Simulation summary

DFT-HSE06 gives In<sub>5</sub>NiPd<sub>6</sub>(001) [Immm] (6.5 Å thick film) a calculated E<sub>g</sub> of 0.0 eV.
DFT (LDA) predicts that CdSnWO6 [P42nm] has a calculated E<sub>g</sub> of 2.0 eV.